Relaxed structures from a DFT study of a Si vacancy near the interface of ZrO2/SiO2 on Si(001)

They can include metastable forms and reference structures, such as a clean host or a free molecule. Learned potentials proposed many of the starting structures, and made any amorphous part.

A periodic cell (H8O260Si243Zr66, charge -2), relaxed in HSE06:
577
Lattice="10.8885 10.8885 0 -10.8885 10.8885 0 1.0815 -0.3679 38.1182" pbc="T T T"
O -7.933 8.311 0.017
O -2.588 8.127 0.219
O -8.047 13.624 0.158
O 2.83 13.628 0.16
O -2.587 19.002 0.218
Si -1.443 9.277 0.306
Si -6.873 14.749 0.325
Si 4.011 14.747 0.317
Si -1.448 20.157 0.311
Si 1.989 7.062 0.413
Si 1.579 12.624 0.45
Si 1.971 17.963 0.428
Si 1.586 1.739 0.453
Si -3.704 6.989 0.53
Si -6.819 9.416 0.495
Si 4.083 9.396 0.474
Si -3.709 17.872 0.539
Si -3.413 12.704 0.633
Si 7.489 12.688 0.617
Si -1.728 3.578 0.661
Si -1.748 14.484 0.679
Si 0.226 8.159 1.586
Si 0.198 19.037 1.617
Si -8.076 10.981 1.702
Si 2.804 10.951 1.663
Si -5.246 13.693 1.725
Si 5.647 13.675 1.689
Si -2.598 5.399 1.832
Si 3.009 5.471 1.757
Si -5.278 8.204 1.785
Si 5.611 8.199 1.794
Si -2.434 10.917 1.755
Si 8.458 10.903 1.756
Si 3.001 16.36 1.75
Si 0.093 2.767 1.889
Si 0.079 13.661 1.884
Si -2.623 16.292 1.871
Si -1.124 6.805 3.033
Si -9.381 9.54 3.042
Si 1.507 9.543 3.046
Si 4.247 12.279 3.016
Si 1.542 4.168 3.112
Si -3.886 9.59 3.09
Si 7.01 9.577 3.097
Si -6.651 12.329 3.079
Si 1.527 15.062 3.105
Si -1.169 17.703 3.088
Si -1.116 1.292 3.22
Si -3.981 4.112 3.185
Si -6.565 6.803 3.163
Si 4.312 6.815 3.181
Si -1.134 12.2 3.231
Si -4.017 15.031 3.239
Si -7.994 8.193 4.424
Si -2.508 8.181 4.402
Si 2.886 8.205 4.446
Si -5.281 10.945 4.438
Si 5.604 10.921 4.417
Si 2.898 13.64 4.409
Si -2.553 2.71 4.462
Si 2.913 2.83 4.504
Si 0.197 5.501 4.473
Si 8.315 8.17 4.487
Si -10.648 10.84 4.534
Si 0.226 10.852 4.531
Si -2.573 13.618 4.481
Si 0.172 16.382 4.492
Si -5.261 5.466 4.569
Si 5.591 5.506 4.637
Si 1.59 1.379 5.825
Si -1.165 4.089 5.795
Si -3.84 6.832 5.833
Si 1.535 6.846 5.83
Si -6.618 9.549 5.798
Si -1.187 9.515 5.829
Si 9.72 9.501 5.835
Si 4.277 9.561 5.811
Si 6.973 12.249 5.803
Si -3.95 12.3 5.841
Si 1.577 12.276 5.821
Si -1.215 15.006 5.836
Si 4.24 14.963 5.834
Si 1.55 17.731 5.817
Si 4.172 4.242 5.997
Si 6.903 6.904 5.98
Si -2.555 10.91 7.141
Si 8.355 10.887 7.145
Si 0.204 2.728 7.163
Si -2.495 5.448 7.192
Si -5.236 8.19 7.164
Si 0.197 8.195 7.182
Si -7.948 10.914 7.198
Si 2.907 10.897 7.176
Si 0.175 13.624 7.161
Si 5.625 13.602 7.169
Si -5.292 13.688 7.203
Si -2.575 16.365 7.228
Si 2.896 16.352 7.165
Si 0.188 19.043 7.203
Si 2.869 5.722 7.412
Si 5.423 8.212 7.393
Si -1.177 1.358 8.499
Si -3.889 4.069 8.513
Si 1.542 4.126 8.504
Si -6.6 6.801 8.513
Si 1.771 9.317 8.516
Si -9.326 9.525 8.528
Si -3.864 9.541 8.527
Si 7.011 9.55 8.51
Si -1.161 12.217 8.51
Si 4.312 12.227 8.54
Si 1.551 14.985 8.517
Si -1.12 6.795 8.552
Si -6.587 12.282 8.561
Si -4.004 15.073 8.601
Si -1.167 17.693 8.575
Si 3.644 7.459 9.199
Si 0.267 10.75 9.758
Si 2.952 13.636 9.847
Si 2.947 2.806 9.871
Si -5.242 5.431 9.875
Si 0.22 5.421 9.928
Si 5.439 5.639 9.9
Si -7.941 8.172 9.883
Si -2.508 8.159 9.885
Si 8.337 8.17 9.909
Si -5.198 10.909 9.889
Si 5.701 10.881 9.908
Si 11.051 10.864 9.859
Si -2.57 13.612 9.863
Si 8.346 13.583 9.88
Si 0.204 16.317 9.907
Si 1.827 6.777 10.998
Si 4.398 9.251 10.973
Si 1.591 12.169 11.049
Si 1.565 1.377 11.092
Si -1.205 4.07 11.215
Si -3.893 6.799 11.226
Si -6.532 9.525 11.217
Si -1.108 9.491 11.239
Si -1.182 14.927 11.214
Si 1.587 17.69 11.241
Si 4.35 4.096 11.31
Si 6.992 6.765 11.252
Si 9.701 9.521 11.285
Si -3.838 12.221 11.303
Si 7.03 12.226 11.303
Si 4.316 14.967 11.274
Si 3.027 10.768 12.244
Si 0.364 8.079 12.435
Si -7.919 10.965 12.422
Si 0.21 13.468 12.413
Si 0.176 2.643 12.458
Si -2.55 5.44 12.586
Si 2.964 5.481 12.611
Si -5.199 8.16 12.639
Si 5.716 8.163 12.637
Si -2.523 16.313 12.586
Si 2.975 16.377 12.619
Si 0.222 19.045 12.599
Si -2.509 10.801 12.672
Si 8.336 10.834 12.724
Si -5.191 13.586 12.675
Si 5.672 13.584 12.659
Si 1.542 4.021 13.734
Si 1.706 9.532 13.693
Si 1.547 14.878 13.698
Si -9.211 9.585 13.763
Si 4.264 12.085 13.817
Si -1.085 6.801 13.861
Si -6.593 12.182 13.948
Si -1.084 12.171 13.921
Si 4.279 6.885 14.042
Si 9.796 12.194 13.951
Si -3.854 14.981 14.041
Si 7.009 14.975 14.028
Si -1.142 17.671 13.95
Si -6.62 6.897 14.064
Si -3.853 9.453 14.14
Si 7.023 9.452 14.173
Si 2.642 13.324 15.023
Si 2.632 2.494 15.087
Si 0.043 5.16 15.065
Si 0.588 11.009 15.111
Si 0.066 16.02 15.061
Si 0.575 0.168 15.183
Si -2.16 2.954 15.201
Si 3.308 8.736 15.204
Si -7.588 8.758 15.227
Si -5.762 10.374 15.23
Si 5.105 10.374 15.214
Si -2.143 13.82 15.193
Si -4.994 5.748 15.313
Si 5.877 5.747 15.327
Si -2.587 7.819 15.431
Si 8.26 7.82 15.487
O 1.582 1.368 15.642
O 1.58 12.218 15.585
O -1.067 4.087 15.689
O -3.756 6.724 15.735
O -1.025 14.93 15.686
O 7.084 6.739 15.807
H 0.801 5.795 16.168
H 0.861 16.628 16.152
O 3.061 3.297 16.441
O 3.083 14.117 16.388
O 0.343 10.196 16.526
O -2.695 13.064 16.543
H -5.481 10.788 16.636
H 5.339 10.866 16.604
O 8.182 13.085 16.551
O 0.335 21.124 16.593
O 2.531 8.634 16.69
O 5.191 16.29 16.749
O 2.527 19.543 16.712
O 5.162 5.369 16.752
O -1.945 8.063 16.948
O -1.956 18.958 16.987
Si 1.316 9.341 17.513
Si 1.316 20.244 17.55
Si 2.611 14.236 17.926
Si 2.605 3.375 17.982
Si -2.992 13.593 18.034
Si 7.892 13.602 18.046
O -4.387 14.408 17.975
O 6.502 14.424 17.989
O -0.808 16.802 18.042
O 1.093 3.992 18.13
O -0.833 5.918 18.056
O 1.099 14.858 18.082
Si 5.337 15.527 18.148
Si -1.073 7.512 18.204
O 0.367 8.242 18.231
Si -5.549 15.514 18.157
Si -1.065 18.392 18.22
O 0.371 19.131 18.251
O -1.637 3.475 18.537
O -1.636 14.364 18.518
O -8.229 12.791 18.627
O 2.663 12.78 18.603
O 3.841 15.073 18.605
O 3.851 4.187 18.662
Si -0.364 4.497 18.681
O -8.905 10.253 18.728
O 1.968 10.253 18.691
Si -0.35 15.371 18.656
O -3.355 12.385 19.025
O 7.523 12.386 19.025
O 5.948 5.549 19.35
O -4.97 5.562 19.354
Si 2.056 11.629 19.532
Si -8.826 11.637 19.558
O -1.832 7.777 19.655
O -1.824 18.638 19.671
O 0.554 12.117 19.939
O 0.558 1.232 19.957
O -4.237 10.111 20.051
O 6.657 10.105 20.054
O -0.145 15.587 20.244
O -0.162 4.722 20.267
Si -3.344 11.454 20.325
Si 7.543 11.454 20.324
O -1.766 11.125 20.575
O 9.121 11.129 20.57
Si -4.522 5.194 20.864
O -7.956 11.475 20.912
O 2.924 11.468 20.889
Si -4.51 16.077 20.865
Si -0.488 1.019 21.141
Si -0.482 11.905 21.132
O -3.073 4.557 21.156
O -3.059 15.445 21.164
Si -1.68 7.998 21.257
Si -1.67 18.88 21.267
Zr -4.91 8.813 21.354
Zr 5.987 8.806 21.356
O -5.599 15.048 21.521
O 5.281 15.048 21.517
O -4.544 6.66 21.577
O 6.353 6.655 21.576
O -0.521 8.952 21.687
O -3.829 12.128 21.707
O 7.058 12.128 21.705
O -0.514 19.844 21.683
O 3.263 5.769 21.769
O 3.259 16.659 21.769
Zr -1.167 4.469 21.871
Zr -1.147 15.358 21.857
O -0.849 2.407 21.964
O -6.749 8.245 21.986
O 4.145 8.242 21.978
O -0.841 13.293 21.958
O -1.565 6.591 22.114
O -3.037 8.567 22.059
O 7.861 8.558 22.066
O -1.546 17.476 22.128
O 2.855 3.164 22.241
O 2.848 14.052 22.231
Si 3.902 4.375 22.283
O 1.556 7.69 22.26
Si 3.894 15.263 22.279
O 1.551 18.576 22.267
O 0.184 0.288 22.427
O 0.201 11.177 22.416
Si 3.026 7.191 22.478
Si 3.021 18.08 22.483
O -5.485 10.276 22.66
O 5.411 10.27 22.658
Zr -7.758 11.931 22.821
Zr 3.123 11.929 22.797
O 0.391 4.804 23.235
Zr 0.699 9.232 23.214
O 0.396 15.688 23.231
Zr 0.696 20.123 23.22
Zr -3.309 6.636 23.39
O -8.295 9.97 23.375
O 2.6 9.972 23.368
Zr -3.304 17.517 23.391
Zr -4.306 11.761 23.603
Zr 6.579 11.761 23.6
O -6.013 12.824 23.668
O 4.865 12.813 23.659
O 1.607 1.831 23.826
O 1.613 12.717 23.825
O 3.863 4.596 23.938
O -4.421 5.027 23.944
O 3.86 15.479 23.935
O -4.417 15.913 23.947
O -2.036 4.888 24.021
Zr -0.448 12.443 24.043
O -2.031 15.771 24.024
Zr -0.452 1.556 24.051
O 3.351 7.213 24.145
O -5.001 7.62 24.146
O 5.891 7.618 24.142
O -2.47 12.892 24.095
O 8.415 12.897 24.097
O 3.349 18.097 24.148
Zr -6.443 9.211 24.23
Zr 4.447 9.213 24.23
Zr 1.853 3.842 24.254
Zr 1.854 14.727 24.256
Zr -0.467 6.038 24.825
O 0.574 7.846 24.782
O -0.245 10.637 24.847
Zr -0.466 16.925 24.822
O 0.573 18.735 24.786
O -2.171 7.452 24.865
O 10.641 10.636 24.853
O -2.171 18.338 24.866
O -4.656 10.173 24.988
O 6.234 10.174 24.988
Zr 5.038 5.942 25.105
Zr -3.37 14.519 25.143
Zr 7.512 14.522 25.144
Zr 5.034 16.828 25.105
O -7.174 11.212 25.203
O 3.715 11.205 25.21
O 0.115 3.08 25.36
O 0.115 13.963 25.358
O 1.376 5.493 25.556
O -4.311 12.589 25.619
O 6.571 12.591 25.614
O 1.375 16.379 25.554
Zr -6.353 13.091 25.819
Zr 4.53 13.084 25.812
O 2.715 3.031 25.997
O 2.713 13.92 26
Zr 2.143 7.321 26.14
O -7.18 8.77 26.138
O 3.711 8.767 26.139
O -5.294 14.913 26.063
O 5.59 14.911 26.061
Zr 2.141 18.209 26.142
O -4.191 6.288 26.458
O 6.698 6.29 26.46
O 3.754 6.034 26.638
O -2.281 9.778 26.629
O 8.606 9.776 26.63
O 3.753 16.923 26.64
O -1.107 6.018 26.704
O -1.104 16.908 26.703
Zr -2.583 7.594 26.879
Zr 8.307 7.593 26.879
Zr -0.362 10.436 26.918
Zr 10.525 10.433 26.921
Zr -4.074 10.672 26.865
Zr 6.813 10.67 26.865
O 1.478 0.794 27.008
O -2.898 3.764 27.043
O 1.289 9.141 27.013
Zr -7.854 10.474 27.038
Zr 3.035 10.471 27.04
O 1.478 11.682 27.01
O -2.895 14.652 27.044
O 1.289 20.029 27.015
O -0.951 1.473 27.175
O -0.95 12.362 27.177
Zr 0.944 2.737 27.265
Zr 0.943 13.625 27.266
O -6.171 11.798 27.467
O 4.716 11.801 27.468
O -4.397 8.859 27.702
O 6.489 8.86 27.703
Zr -4.384 4.927 28.024
Zr -4.382 15.814 28.023
O -0.905 7.957 28.132
O -0.904 18.847 28.133
O 1.899 6.883 28.191
O 1.897 17.77 28.193
O -0.494 3.941 28.329
O -3.623 12.046 28.306
O 7.264 12.046 28.303
O -0.494 14.83 28.33
O 2.255 3.773 28.455
Zr 8.894 13.393 28.548
O 2.253 14.662 28.458
Zr 3.366 5.48 28.644
Zr -1.994 13.394 28.551
O -5.97 14.58 28.61
O 4.917 14.584 28.612
Zr 3.366 16.367 28.648
O -2.855 6.199 28.674
O -2.852 17.086 28.673
Zr -0.923 5.892 28.881
Zr -0.921 16.781 28.882
O -5.678 6.415 28.989
O 5.21 6.413 28.989
O -8.085 9.697 29.026
O 2.803 9.694 29.028
O -0.262 10.349 29.018
O 10.627 10.349 29.021
Zr 0.836 8.532 29.133
Zr 0.838 19.421 29.134
Zr -5.282 12.783 29.359
Zr 5.604 12.783 29.355
O 0.888 1.895 29.534
Zr 5.779 8.349 29.548
Zr -5.107 8.35 29.548
O 0.885 12.783 29.536
O -3.584 14.363 29.566
O 7.304 14.362 29.563
O -5.477 10.52 29.819
O 5.41 10.52 29.818
O -7.162 12.418 30.037
O 3.724 12.418 30.036
O 0.16 6.972 30.258
O 0.161 17.862 30.26
Zr 2.34 2.981 30.367
O -1.649 12.753 30.438
O 9.242 12.754 30.435
Zr 2.337 13.869 30.369
O 2.867 5.12 30.522
O 2.866 16.008 30.525
O 7.384 8.242 30.553
O -3.503 8.251 30.555
Zr -7.277 10.382 30.686
Zr 3.613 10.382 30.687
Zr -0.006 11.385 30.758
Zr 10.885 11.386 30.757
O -1.332 4.645 30.937
O -1.331 15.534 30.938
O 0.918 9.381 31.047
O 0.922 20.27 31.049
O -6.446 8.51 31.075
O 4.444 8.511 31.077
O -5.039 13.401 31.425
O 5.848 13.399 31.421
Zr -2.966 14.152 31.581
Zr 7.921 14.152 31.576
O 1.948 0.886 31.778
O 1.945 11.773 31.776
O 1.067 3.702 31.86
O 1.067 14.591 31.864
Si -3.174 8.437 32.126
Si 7.714 8.434 32.123
O 3.526 3.417 32.225
Si -0.301 4.514 32.162
O 3.525 14.305 32.227
Si -0.3 15.403 32.164
O -3.813 4.951 32.269
Zr 0.278 7.909 32.342
O -3.81 15.84 32.276
Zr 0.278 18.799 32.344
O 2.426 7.235 32.438
O -1.71 7.882 32.372
O 2.427 18.123 32.441
O -1.709 18.771 32.371
O -3.423 9.977 32.521
O 7.465 9.977 32.508
O -1.01 10.995 32.464
O 9.878 10.994 32.46
Zr 2.528 5.205 32.653
Si -6.056 13.508 32.698
Si 4.832 13.505 32.695
Zr 2.529 16.093 32.658
O 0.352 5.846 32.782
O -3.06 12.619 32.812
O 7.828 12.618 32.806
O 0.354 16.735 32.785
O -4.36 7.609 32.946
O 6.529 7.609 32.948
O -7.692 9.867 32.877
O 3.192 9.865 32.878
Si -2.474 11.158 33.129
Si 8.412 11.156 33.119
O -6.641 12.03 33.056
O 4.245 12.027 33.052
O 4.751 5.976 33.16
Zr -6.815 7.988 33.168
Zr 4.072 7.987 33.169
Si -8.151 11.393 33.169
Si 2.734 11.391 33.167
O 4.751 16.864 33.16
O -1.095 3.623 33.292
Si -4.493 5.963 33.295
Si 6.395 5.963 33.3
O -1.096 14.511 33.292
O -5.465 14.21 34.043
O 5.426 14.203 34.041
O 0.284 8.737 34.136
O 0.279 19.626 34.139
O 1.919 0.807 34.489
O 1.913 11.698 34.486
O 2.433 5.248 34.604
O 2.442 16.139 34.61
O -3.686 5.854 34.703
O -2.621 10.988 34.749
O 8.262 10.983 34.738
O -3.691 16.745 34.71
Si -0.892 3.457 34.951
O 3.412 7.644 35.009
Si -0.894 14.348 34.951
O 3.415 18.539 35.01
O 0.629 2.896 35.295
O 0.627 13.789 35.298
O -1.633 7.474 35.441
O 8.799 13.408 35.448
O -1.637 18.364 35.448
O 3.484 2.541 35.521
O -1.255 4.924 35.508
O -2.091 13.413 35.452
O 3.484 13.423 35.518
O -1.255 15.817 35.504
Si 2.438 6.486 35.649
Si -0.148 8.158 35.578
Si 1.955 12.843 35.65
Si -5.78 13.692 35.579
Si 5.108 13.688 35.576
Si -0.15 19.044 35.581
Si 1.959 1.953 35.652
Si -2.405 6.073 35.692
O -4.686 12.474 35.699
O 6.207 12.474 35.706
Si -2.407 16.961 35.699
Si 2.442 17.38 35.651
Si -3.074 12.158 35.774
Si 7.818 12.151 35.768
O 0.932 7.008 35.914
O 0.932 17.893 35.908
O -0.097 9.228 36.82
O -5.458 14.684 36.829
O 5.42 14.687 36.822
O -0.092 20.109 36.827
O 1.88 1.247 37.102
O 2.859 5.921 37.105
O 1.872 12.138 37.099
O 2.863 16.83 37.113
O -3.041 6.021 37.178
O -3.037 16.896 37.187
O -2.754 11.721 37.279
O 8.156 11.697 37.264
H -0.181 3.614 37.437
H -5.105 9.615 37.389
H 5.812 9.601 37.38
H -0.221 14.545 37.454
O 4.084 7.899 38.096
